Simulation summary

compound	symmetry	system	functional	remark	50% accumulation frequency of the lattice thermal conductivity [THz]	phonon mean free path ℓ at which the normalised accumulated κ is 50% [nm]
4H-SiC	P63mc, hexagonal	Sn_Si, 4H polytype, hexagonal (h) Si site, neutral, 1e20 defects/cm³, 300 K, relaxation-time approximation	HSE06 (partly with r2SCAN force constants) + T-matrix and Boltzmann transport	the same calculation in r2SCAN missed its lab check; from a small supercell, whose images affect the defect strongly	2.6	1000
cubic diamond (C)	-	F_i, neutral, 1 unpaired electron, 1e20 defects/cm³, 300 K, relaxation-time approximation	PBEsol (partly with r2SCAN force constants) + T-matrix and Boltzmann transport	the same calculation in r2SCAN missed its lab check; leaves out scattering by the defect's spin or reorientation; from a small supercell, whose images affect the defect strongly; rough, as an atom is too loosely held to be harmonic	11	340